First-principles data

According to r2SCAN, ScMgFe4 (space group F-43m) has a μ_0M_s of 1.18 T and a degree of spin polarisation at the Fermi energy of -59 %. According to r2SCAN, Sc8OS3 (space group R-3m) has a μ_0M_s of 0.042 T and a degree of spin polarisation at the Fermi energy of -19 %.